Simulation summary

With DFT (r2SCAN), we obtain for Ti$_{3}$HgC$_{2}$ in P6$_{3}$/mmc a shear modulus of elasticity of 101 GPa and an elastic modulus (E) of 251 GPa. Calculations on GdFeSc$_{30}$Te$_{16}$S$_{32}$ in Pmm2 with hybrid DFT (HSE06) yield a calculated band-gap energy of 1.33 eV.